DFT results

Calculations on Te on Sb's site in Ba4TiSb4 (P42/nmc) (in the growth that favours it most) with r2SCAN+rVV10 with HSE06 band edges yield a defect formation enthalpy with the Fermi energy at midgap of 0.67 eV. With DFT-r2SCAN, we obtain for a double perovskite Ba2MgMoO6(100) slab (outermost layer O, subsurface 2 Ba, from the bulk band edges) an electron affinity of 1.72 eV. With DFT-HSE06, we obtain for Mo hopping between interstitial positions in orthorhombic YF3 (Pnma, #62) (orthorhombic, q = +2, unpaired electrons: 2) an energy barrier for migration along [0 1 0] of 1.86 eV. Calculations on a monoclinic SrCoGe2O6(010) slab (C2/c, #15) (outermost layer 2 O, subsurface Sr) with r2SCAN+U yield a change in distance of the outermost O atoms from the slab midplane on relaxation of 0.01 Å. Calculations on a vacancy on the Ag sublattice in hexagonal KAg5S3 (P-62c, #190) (on the 6g position, fractional coordinates 0.47, 0, 0) with r2SCAN with HSE06 band edges yield a (+/0) donor level above the valence band of 0.12 eV, a (+/0) donor level below the conduction band of 1.09 eV, a (0/-) acceptor level above the valence band of 0.14 eV and a (0/-) acceptor level below the conduction band of 1.06 eV. Calculations on an orthorhombic SrLaAuTe2S(130) slab (Cmcm, #63) (outermost layer Au, subsurface S) with r2SCAN+rVV10 yield a change in distance of the outermost Au atoms from the slab midplane on relaxation of -0.69 Å. With DFT-r2SCAN, we obtain for a monoclinic Ba3Ca2Si2N6(110) slab (C2/c, #15) (outermost layer N, subsurface Ba) a depth of empty surface states below the conduction band minimum of 0.87 eV and a mean of the two principal surface stresses (tension positive) of 0.7 N/m. With r2SCAN+U, we obtain for quadruple perovskite BiMn7O12 (Cm, #8) a density of states at the Fermi energy including spin-orbit interaction of 0.13 per eV per atom. With DFT-r2SCAN, we obtain for a self-trapped hole in SrBiO3 (P21/c) (remark: no self-trapped carrier was found) an E_ST of 0.00 eV. Calculations on Zr on Y's site in La3YO6 (Ia-3) (in the growth that favours it most) with r2SCAN with HSE06 band edges (remark: further charges may be stable) yield an E_f(q = +1, E_F = E_VBM) of -3.58 eV. With DFT-r2SCAN, we obtain for a hexagonal CePdTl(10-10) slab (P-62m, #189) (outermost layer a half layer of CePdTl, subsurface Tl) an atom-projected moment m of the Ce atoms closest to the surface of 1.08 μB. With DFT-HSE06, we obtain for B on As's site in K3BAs2 (C2/c) a (0/-) acceptor level above the valence band of 1.52 eV and a (0/-) acceptor level below the conduction band of 0.58 eV.